| formula | symmetry | method | remark | mean electron mass [m_e] |
|---|---|---|---|---|
| MgZn₄SeTe₄ | No. 44 | LDA | - | 0.09 |
| NaRbKSb | F-43m | HSE06 | - | 0.09 |
| MgSc₂HfO₆ | No. 148 | HSEsol | doubtful | 2.61 |
| MgTiN₂ | No. 59 | PBEsol+SOC | doubtful | 0.32 |
| ZrPbO₄ | No. 109 | PBEsol | - | 0.27 |
| LuInV₂O₈ | No. 119 | r2SCAN | - | 2.14 |
| YInO3 | Pnma | r2SCAN | - | 0.39 |
| CsInTe₂ | No. 119 | r2SCAN | - | 0.18 |
| Zr2Pt2GeSn | R3m | MGGAC | - | 0.86 |
| Ba₃HfZrSnO₉ | No. 156 | r2SCAN | - | 0.83 |
| B₅N₂P₂As | No. 8 | HISS | - | 0.33 |
| PbCd3Te4 | Cm | r2SCAN+rVV10 | - | 0.23 |
| Ba₄YLu₃O₁₀ | No. 5 | PBEsol | - | 0.47 |
| CsRb3I8 | Cm | r2SCAN | doubtful | 0.56 |
| SrPb2O2Br2 | C2/m | LDA | - | 0.47 |
| CuAl₃As₂Te₂ | No. 115 | PBEsol | - | 0.38 |